Task: estimate the PBEsol ΔSCF on r2SCAN+rVV10 geometries result for a C atom (in C12H33HfN4; bonded to 3 H and C; C-C 1.51 Å) of reacted Hf(NEtMe)4 (turned into C12H33HfN4 (with H from the slab, on O)) on (0001) face of low quartz (α-SiO2), terminated by geminal silanols at 9.7 per nm² (surface concentration Γ = 0.70 nm⁻²) (remark: its lab check passed, but had no case like this; other products may be lower).
Answer: core-level C 1s binding energy (from the vacuum level of the adsorbate-free surface, calibrated to one measured line) 290.62 eV